With r2SCAN+rVV10, we obtain for a surface W atom (bonded to 10 W, and to Cl of the adsorbate; level with the adsorbate-free surface's top heavy atom; one of 6 alike) beside reacted PCl3 (split into P (on W) and 3 × Cl (on W)) on pristine W(110) (adsorption density 0.88 nm⁻²) (remark: other products may be lower) a minimum W–W bond length of 2.67 angstrom, a largest bonded W–W distance of 3.18 angstrom and a W–Cl bond length to the adsorbate of 2.44 angstrom.